Computed values

DD-PBE0 on HSE06 geometries gives a vacancy of Al next to interstitial H in α-Al2O3 in R-3c (charge -1, spin 1/2, about C1 symmetry, nucleus: O with 3 Al at 1.87 to 1.94 Å, with the most spin) a ¹⁷O isotropic hyperfine coupling constant of -54.1 MHz, a ¹⁷O dipolar hyperfine coupling T (A∥ = a_iso + 2T) of -125 MHz, an electric quadrupole interaction constant eQV_zz/h of O-17 of -13.8 MHz and a local spin population from Voronoi analysis of 0.805 electrons. PBEsol on HSE06 geometries gives Ru on Hf's site in monoclinic HfO2 in P21/c (charge +1, spin 3/2, about C1 symmetry, nucleus: O with 1 Ru at 1.93 Å and 2 Hf at 2.11 Å, 1.93 Å from the atom with the most spin) a ¹⁷O isotropic hyperfine coupling constant of -2.48 MHz, a ¹⁷O dipolar hyperfine coupling T (A∥ = a_iso + 2T) of -4.70 MHz, an electric quadrupole interaction constant eQV_zz/h of O-17 of -4.19 MHz and a local spin population from Voronoi analysis of 0.117 electrons. PBEsol on HSE06 geometries gives a vacancy–Al defect pair (V_O–Al_Hf) in HZO in Pc (polar orthorhombic phase, Hf and Zr in alternate (001) planes, charge +2, spin 1/2, on the O site with 2 Hf and 2 Zr at a mean 2.19 Å, about C1 symmetry, nucleus: O with 1 Al at 1.96 Å, 1 Hf at 2.05 Å and 1 Zr at 2.19 Å, 2.39 Å from the atom with the most spin) a ¹⁷O isotropic hyperfine coupling constant of -26.6 MHz, a ¹⁷O dipolar hyperfine coupling T (A∥ = a_iso + 2T) of -36.4 MHz, an electric quadrupole interaction constant eQV_zz/h of O-17 of -2.91 MHz and a local spin population from Voronoi analysis of 0.234 electrons. r2SCAN on HSE06 geometries gives a N–Mg defect pair (N_O–Mg_Si) in α-quartz silicon dioxide (charge -1, spin 1, about C1 symmetry, nucleus: O with 1 Si at 1.56 Å and 1 Mg at 1.86 Å, 2.85 Å from the atom with the most spin) (remark: in a test radical the isotropic part was over 25% off the all-electron value) a ¹⁷O isotropic hyperfine coupling constant of -10.1 MHz and a ¹⁷O dipolar hyperfine coupling T (A∥ = a_iso + 2T) of -4.52 MHz.